First-principles data

Task: estimate the PBEsol result for Heusler-type Mn3Si (remark: doubtful).
Answer: formation energy -0.38 eV per atom
In the lab, Mn3Si (Fm-3m) shows a formation enthalpy of -25.6 kcal/mol (298 K).

Task: estimate the HSE06 result for Cs2YScSe4 (cesium yttrium scandium selenide) [P-3m1, no. 164] (+1.2% biaxial strain in the (11-20) plane).
Answer: strain normal to the (11-20) plane -0.746 %